DFT results

Crystal  Case  Functional  Remark  Result
reaction SiH3N(C(CH3)(NCH3))(CH3)* → Me-amd* + SiH3* on Ni/Si-terminated NiSi(010) (axes b < a < c)  Me-amd: N,N'-dimethylacetamidinate  optB88-vdW//rev-vdW-DF2  not checked against measurements; a pose with a barely broken bond is lower  surface reaction energy ΔE, each adsorbate in its own cell -0.92 eV
hydroxyl-terminated hexagonal La2O3(0001) with a surface OH density of 10.0 nm⁻²  C atom (in C2H6In; bonded to 3 H and In; one of 2 alike) of the adsorbed product of the step O-H* + InMe3 → O-InMe2* + CH4, coverage 0.83 per nm²  PBEsol ΔSCF on r²SCAN+rVV10 geometries  not checked against measurements; one of several forms of this termination; the surface is metastable, as it has a lower form; the product may have lower forms; a little less sure, as it converged slowly  C 1s CLS (ref.: C bonded to 3 H and In in InMe3 gas) -1.42 eV